{"formula": "β-Si₃N₄(0001) surface with 6.0 OH groups and 6.0 NH groups per nm²", "case": "etch step (*N)2(*NH)Si(OH) + HF(g) + HF(g) → (*N)(*NH)SiF(OH) + *NH + HF(g) (HF breaking the Si-N back bond (to *N), with a second HF as the proton's relay), in-plane cell area of 1.50 nm²", "xc": "HSE06-D3(BJ)//r²SCAN+rVV10 with a ωB97M-V cluster correction", "remark": "not checked against measurements; a better way to the gas may need less; the surface is metastable, as it has a lower form", "desorption energy of the gaseous product [eV]": 0.53}
{"formula": "α-quartz SiO2(0001) with 9.7 geminal silanols per nm²", "case": "etch step (*O)SiF3 + ClF3(g) → *OClF2 + SiF4(g) (ClF3 breaking the last Si-O back bond; once the site has reacted with 1 HF), 1.44 nm² cell", "xc": "RPBE//r²SCAN+rVV10", "remark": "not checked against measurements; a better way to the gas may need less", "desorption energy of the gaseous product [eV]": -0.07}